{"formula": "amorphous SiO2 slab bearing 4.1 OH per square nanometer of surface", "case": "band of the antisymmetric Si-O stretch of O bonded to two Si (one mode per cell) at the reacting site after the step O-H* + Si2Cl6 → O-Si(SiCl3)Cl2* + HCl (SiCl3 = trichlorosilyl), A_cell = 1.5 nm²", "xc": "r²SCAN+rVV10", "remark": "not checked against measurements; one small patch, and a learned potential made the glass; the product may have lower forms", "out-of-plane IR intensity per cell [km/mol]": 330}
{"formula": "(-111) facet of monoclinic HfO2 hydroxylated to 2.3 terminal and 2.3 bridging OH sites per nm²", "case": "band of the torsion of OH bonded to Hf (mixed with the Hf-O stretch of OH bonded to Hf; 4 modes per cell) at the reacting site before the step O-H* + HfI4 → O-HfI3* + HI, A_cell = 1.3 nm²", "xc": "r²SCAN+rVV10", "remark": "not checked against measurements; less sure, as it couples to atoms that were held", "out-of-plane IR intensity per cell [km/mol]": 46}
{"formula": "otherwise H-covered Si(001)-2×1", "case": "band of the umbrella of GeH3 bonded to Si (2 modes per cell) at the reacting site after the step Ge2H6(g) → GeH3* + GeH3* (at the two atoms of one dimer (bare Si and bare Si)), 2.4 nm² cell", "xc": "rev-vdW-DF2", "remark": "not checked against measurements; the product may have lower forms", "out-of-plane IR intensity per cell [km/mol]": 150}
{"formula": "(0001) surface of β-Si3N4 bearing 6.0 NH2 and 6.0 NH per square nanometer", "case": "band of the Hf-O stretch of O bonded to C and Hf (mixed with the torsion of NH2 bonded to Si; one mode per cell) at the reacting site after the step N-H* + Hf(MeCp)2Me(OMe) → N-Hf(MeCp)2(OMe)* + CH4, A_cell = 1.5 nm²", "xc": "GGA-PBEsol", "remark": "not checked against measurements; the product may have lower forms; less sure, as it couples to atoms that were held; rough, from few k-points", "infrared intensity per cell, sum of the two in-plane polarizations [km/mol]": 65}